Computed values

At the rev-vdW-DF2//r2SCAN+rVV10 level, the etch step (*Si)2(*SiH)SiCl + Cl(g) → Si-Cl-Si, with the radical bridging the two atoms whose bond has parted (Cl• breaking the Si-Si dimer bond) on Si(100) 2×1 with both atoms of every dimer bearing one H (1.18 nm² surface cell) (remark: not checked against measurements; the product isn't quite the equation's; without the halogen atom's spin-orbit coupling) shows a reaction energy (from the separated reactants to the product, at the best site found) of -1.85 eV.
At the r2SCAN+rVV10//rev-vdW-DF2 level, *CH2CH(CH)O → *CHCH(CH)O + *H over Ir(211) (remark: not checked against measurements) shows a reaction energy (each species adsorbed separately) of -0.46 eV.
According to r2SCAN+rVV10//rev-vdW-DF2, the reaction CpH* → (Cp)* + H* on N-terminated ε-TaN(10-11) (remark: not checked against measurements) has a reaction energy (each species adsorbed separately) of -0.66 eV.
According to r2SCAN+rVV10//rev-vdW-DF2, *C2H6 → *C2H5 + *H over Ru(10-15) (remark: not checked against measurements) has a reaction energy (each species adsorbed separately) of -0.50 eV.
According to rev-vdW-DF2//r2SCAN+rVV10, the reaction [S]* + Ru(EtCp)2 → EtCp* + [S]Ru(EtCp)* (Ru(EtCp)2 = bis(ethylcyclopentadienyl)ruthenium) at a full inhibitor layer of butanethiol (bound by BuSH → C4H9* + S* + ½ H2; 2.7 per nm²) on bare W(110) (1.48 nm² cell) (remark: not checked against measurements; a product has no bond to the surface, and might desorb; the separated products may be too high) has a reaction energy (from the separated reactants to the separated products) of 6.19 eV.
According to optB88-vdW//r2SCAN+rVV10, the reaction [C8H17S]* + MoO2Cl2 → Cl* + [C8H17S]MoO2Cl at a full inhibitor layer of 1-octanethiol (bound by OctSH + OH* → C8H17S* + H2O; 4.5 per nm²), less one molecule per cell, on amorphous Al2O3 film surface with an areal OH density of 7.2/nm² (1.11 nm² supercell) (remark: not checked against measurements; one patch of a glass that a learned potential made; the slab has a lower form) has a reaction energy (from the separated reactants to the adsorbed products) of -0.77 eV and a reaction energy (from the separated reactants to the separated products) of 0.95 eV.
According to r2SCAN+rVV10//rev-vdW-DF2, RhCl(CO)2* + Al* → Rh(CO)2* + AlCl* on Rh(111) (remark: this method puts whole depositions too far uphill; the slab's lower magnetic state isn't used) has a reaction energy (each species adsorbed separately) of -0.79 eV.
At the rev-vdW-DF2 level, the reaction CH3CH2CH2CH3* → CH3CH2CH2CH2* + H* on Si-terminated ZrSi2(021) (axes c < a < b) (remark: not checked against measurements) shows a reaction energy (each species adsorbed separately) of -0.77 eV.
According to r2SCAN+rVV10//rev-vdW-DF2, *SiBr(CH3)3 → *Si(CH3)3 + *Br over Mo(110) (remark: not checked against measurements) has a reaction energy (each species adsorbed separately) of -1.93 eV.
At the PBE0-D3(BJ) on r2SCAN+rVV10 geometries level, the reaction Hf-O + CH3OH → Hf-OCH3 + H-O of one molecule with one Hf-O bond in amorphous-phase HfO2 (for one 2.17 Å bond chosen as representative, with 7 O around the Hf under attack and 4 Hf around the leaving O, at 101°, 106° and 130° to the bond) (remark: the same calculation in r2SCAN+rVV10 missed its lab check on reaction energies; a learned potential made the glass; other bonds change too; the search is unsure in glasses with a metal; the attacked bond doesn't fully break) shows a reaction energy (from the free gas and the empty glass, negative if favourable) of 2.78 eV.
At the optB88-vdW//rev-vdW-DF2 level, the reaction Al(CH3CH(CH3)O)(N(CH3)2)2* → Al(CH3CH(CH3)O)(N(CH3)2)* + N(CH3)2* on Al-terminated γ-TiAl(110) (remark: this method puts whole depositions too far uphill) shows a reaction energy (each species adsorbed separately) of 0.19 eV.
At the r2SCAN+rVV10//rev-vdW-DF2 level, the surface reaction CH3CHCH3_ads → CH3CCH3_ads + H_ads on TiN(100), N/Ti termination (remark: not checked against measurements) shows a reaction energy (each species adsorbed separately) of 1.44 eV.
According to ωB97M-V//r2SCAN+rVV10, the reaction C5H9O2* + H* → tBuCOOH at a full inhibitor layer of pivalic acid (bound by tBuCOOH + OH* → C5H9O2* + H2O; 2.8 per nm²) on amorphous SiO2 film surface with an areal OH density of 4.1/nm² (1.45 nm² supercell) (remark: r2SCAN+rVV10 missed its lab check on layers' densities and losses; one patch of a glass that a learned potential made; the slab has a lower form) has a reaction energy (to the adsorbed products) of 1.19 eV, a reaction energy (to the separated products) of 2.05 eV and a desorption energy of the gaseous product of 0.86 eV.
At the rev-vdW-DF2//r2SCAN+rVV10 level, the etch step *AlF + *F → AlF2(g) (the Al is an adatom, and takes F from the terrace) on Al(111) with 8.2 F/nm² on the terrace (1.10 nm² surface cell) (remark: not checked against measurements; other bonds change too; the initial surface has a lower form; the open-shell product is less sure) shows a reaction energy (to the separated products) of 0.94 eV.
According to optB88-vdW//rev-vdW-DF2, the reaction Me-amd* → CH3NC(CH3)NCH2* + H* on Al-terminated RuAl(100) (Me-amd: N,N'-dimethylacetamidinate) (remark: not checked against measurements) has a reaction energy (each species adsorbed separately) of 0.34 eV.
At the r2SCAN+rVV10//rev-vdW-DF2 level, loss of one H atom from adsorbed SiHF2 to the surface, forming SiF2* and H*, on Si-terminated TaSi2(10-12) (remark: not checked against measurements) shows a reaction energy (each species adsorbed separately) of -0.10 eV.
At the optB88-vdW//rev-vdW-DF2 level, the surface reaction CH3O* → CH3* + O* on the Si-terminated IrSi(011) surface (axes b < a < c) (remark: not checked against measurements) shows a reaction energy (each species adsorbed separately) of 0.13 eV.
According to rev-vdW-DF2, the surface reaction SiClI3_ads → SiClI2_ads + I_ads on NiSi(111), Ni/Si termination (remark: not checked against measurements) has a reaction energy (each species adsorbed separately) of -1.85 eV.
According to rev-vdW-DF2//r2SCAN+rVV10, the etch step *ZrBr + HBr(g) → *ZrBr-Br + H (on 1 O) (HBr splitting its H-Br bond; once the site has reacted with 1 HBr) on bare m-ZrO2(-111) surface (1.33 nm² surface cell) (remark: not checked against measurements; other bonds change too; the product isn't quite the equation's) has a reaction energy (from the separated reactants to the product) of -0.91 eV.
According to rev-vdW-DF2, the reaction SiH3N(C(CH3)(NCH3))(CH3)* → Me-amd* + SiH3* on Si-terminated MnP-type RhSi(011) (axes b < a < c) (Me-amd: N,N'-dimethylacetamidinate) (remark: not checked against measurements) has a reaction energy (each species adsorbed separately) of -1.13 eV.
According to rev-vdW-DF2, the reaction Ti(Cp)* → Ti(cyclo[CCHCHCHCH])* + H* on Si/Ti-terminated C54-TiSi2(131) (axes a < b < c) (remark: this method puts whole depositions too far uphill) has a reaction energy (each species adsorbed separately) of 0.33 eV.
According to rev-vdW-DF2//r2SCAN+rVV10, the reaction HfCl4 → HfCl3* + Cl* at a full inhibitor layer of CF3COOH (bound by CF3COOH → C2O2F3* + ½ H2; 6.1 per nm²), less one molecule per cell, on bare copper(111) (1.48 nm² supercell) (remark: not checked against measurements; the inhibitors move aside, over an unknown barrier) has a reaction energy (from the separated reactants to the adsorbed products) of -0.98 eV.
According to RPBE//rev-vdW-DF2, the reaction CH3C* → CH3* + C* on Mo/N-terminated β-Mo2N(001) (remark: not checked against measurements) has a reaction energy (each species adsorbed separately) of -0.09 eV.
According to RPBE//rev-vdW-DF2, *CH2C(C)NH2 → *CHC(C)NH2 + *H over Co(0001) (remark: not checked against measurements) has a reaction energy (each species adsorbed separately) of -0.03 eV.